First-principles data

With DFT-r2SCAN, we obtain for interstitial H in amorphous In-Mg oxide (In:Mg = 5:1) (remark: a learned potential made the glass; not checked against measurements; the RPA puts such levels lower in energy; some of its traps are shallow in r2SCAN, and may ionise in a larger cell) a standard deviation across samples of the thermodynamic (+1/-1) transition level, each charge state at its most stable site of 0.11 eV.

Calculations on an O vacancy in amorphous In-Zn oxide (In:Zn = 1:3) with HISS (remark: a learned potential made the glass; not checked against measurements; some of its traps are shallow in r2SCAN, and may ionise in a larger cell) yield a standard deviation across samples of the thermodynamic (+2/0) transition level, each charge state at its most stable site of 0.19 eV.

Calculations on an O vacancy in amorphous In-Ga-Zn oxide (In:Ga:Zn = 2:1:1) with DD-PBE0 (remark: a learned potential made the glass; not checked against measurements) yield a standard deviation across samples of the thermodynamic (+2/0) transition level, each charge state at its most stable site of 0.16 eV.

With HSE06 (relaxed in HSE06), we obtain for interstitial H in amorphous Sn-Zn-O with an Sn/Zn atomic ratio of 1/1 (remark: a learned potential made the glass; not checked against measurements; the RPA puts such levels lower in energy) a between-sample standard deviation of the +1/-1 thermodynamic transition level, with each charge state at its energetically most favorable site and the -1 state restricted to the hydride of 0.08 eV.